## trigonal Cs<sub>4</sub>Au<sub>6</sub>S<sub>5</sub> (space group P31m)
r2SCAN+rVV10 results
ratio of bulk modulus to shear modulus: 2.45
speed of longitudinal sound waves: 2.02 km/s
sound velocity v<sub>T</sub> (shear mode): 1.04 km/s
average elastic wave velocity v<sub>m</sub>: 1.16 km/s
Debye temperature: 110 K
minimum phonon thermal conductivity: 0.23 W m⁻¹ K⁻¹

## trigonal Sr<sub>3</sub>Cu<sub>2</sub>FeO<sub>9</sub> (space group P-3m1)
r2SCAN results
remark: metallic, and in good metals electrons carry most of the heat
ratio of bulk modulus to shear modulus: 1.93
speed of longitudinal sound waves: 6.57 km/s
sound velocity v<sub>T</sub> (shear mode): 3.64 km/s
average elastic wave velocity v<sub>m</sub>: 4.05 km/s
Debye temperature: 538 K
minimum phonon thermal conductivity: 1.5 W m⁻¹ K⁻¹

## triclinic C<sub>12</sub>H<sub>10</sub>CoN<sub>8</sub> (space group P-1)
r2SCAN+rVV10 results
ratio of bulk modulus to shear modulus: 2.09
speed of longitudinal sound waves: 3.88 km/s
sound velocity v<sub>T</sub> (shear mode): 2.10 km/s
average elastic wave velocity v<sub>m</sub>: 2.34 km/s
Debye temperature: 324 K
minimum phonon thermal conductivity: 0.97 W m⁻¹ K⁻¹

## tetragonal Sr<sub>2</sub>La<sub>4</sub>Mg<sub>2</sub>RuO<sub>12</sub> (space group I4/mmm)
r2SCAN results
remark: metallic, and in good metals electrons carry most of the heat
ratio of bulk modulus to shear modulus: 1.73
speed of longitudinal sound waves: 6.42 km/s
sound velocity v<sub>T</sub> (shear mode): 3.67 km/s
average elastic wave velocity v<sub>m</sub>: 4.08 km/s
Debye temperature: 509 K
minimum phonon thermal conductivity: 1.3 W m⁻¹ K⁻¹

## CuHg2GaSe4 (space group I-4)
r2SCAN+rVV10 results
ratio of bulk modulus to shear modulus: 3.10
speed of longitudinal sound waves: 3.54 km/s
sound velocity v<sub>T</sub> (shear mode): 1.68 km/s
average elastic wave velocity v<sub>m</sub>: 1.89 km/s
Debye temperature: 192 K
minimum phonon thermal conductivity: 0.45 W m⁻¹ K⁻¹

## Ba2MgO6U (space group Fm-3m)
r2SCAN results
ratio of bulk modulus to shear modulus: 1.86
speed of longitudinal sound waves: 5.29 km/s
sound velocity v<sub>T</sub> (shear mode): 2.96 km/s
average elastic wave velocity v<sub>m</sub>: 3.29 km/s
Debye temperature: 400 K
minimum phonon thermal conductivity: 1.0 W m⁻¹ K⁻¹

## monoclinic Ba<sub>6</sub>TeS<sub>5</sub> (space group C2/m)
r2SCAN+rVV10 results
ratio of bulk modulus to shear modulus: 1.75
speed of longitudinal sound waves: 4.12 km/s
sound velocity v<sub>T</sub> (shear mode): 2.34 km/s
average elastic wave velocity v<sub>m</sub>: 2.60 km/s
Debye temperature: 239 K
minimum phonon thermal conductivity: 0.46 W m⁻¹ K⁻¹

## triclinic C<sub>8</sub>H<sub>18</sub>BBr<sub>2</sub>NO<sub>2</sub> (space group P-1)
r2SCAN+rVV10 results
ratio of bulk modulus to shear modulus: 1.87
speed of longitudinal sound waves: 3.06 km/s
sound velocity v<sub>T</sub> (shear mode): 1.71 km/s
average elastic wave velocity v<sub>m</sub>: 1.90 km/s
Debye temperature: 267 K
minimum phonon thermal conductivity: 0.80 W m⁻¹ K⁻¹

## monoclinic CoSi (space group P2<sub>1</sub>/c)
r2SCAN results
remark: metallic, and in good metals electrons carry most of the heat
ratio of bulk modulus to shear modulus: 1.77
speed of longitudinal sound waves: 7.79 km/s
sound velocity v<sub>T</sub> (shear mode): 4.43 km/s
average elastic wave velocity v<sub>m</sub>: 4.92 km/s
Debye temperature: 668 K
minimum phonon thermal conductivity: 1.9 W m⁻¹ K⁻¹
experimental value: CoSi (B20, P213): Debye temperature = 625 K (from elastic constants)

## rhombohedral MgNiTi<sub>2</sub>O<sub>6</sub> (space group R3)
r2SCAN+U results
ratio of bulk modulus to shear modulus: 2.02
speed of longitudinal sound waves: 8.39 km/s
sound velocity v<sub>T</sub> (shear mode): 4.58 km/s
average elastic wave velocity v<sub>m</sub>: 5.11 km/s
Debye temperature: 701 K
minimum phonon thermal conductivity: 2.1 W m⁻¹ K⁻¹

## monoclinic AgBiO<sub>2</sub> (space group P2<sub>1</sub>/m)
r2SCAN+rVV10 results
ratio of bulk modulus to shear modulus: 2.93
speed of longitudinal sound waves: 2.79 km/s
sound velocity v<sub>T</sub> (shear mode): 1.35 km/s
average elastic wave velocity v<sub>m</sub>: 1.52 km/s
Debye temperature: 176 K
minimum phonon thermal conductivity: 0.47 W m⁻¹ K⁻¹

## tetragonal RuIr<sub>6</sub>Ga (space group P4/mmm)
r2SCAN results
remark: metallic, and in good metals electrons carry most of the heat
ratio of bulk modulus to shear modulus: 1.87
speed of longitudinal sound waves: 5.40 km/s
sound velocity v<sub>T</sub> (shear mode): 3.02 km/s
average elastic wave velocity v<sub>m</sub>: 3.36 km/s
Debye temperature: 414 K
minimum phonon thermal conductivity: 1.1 W m⁻¹ K⁻¹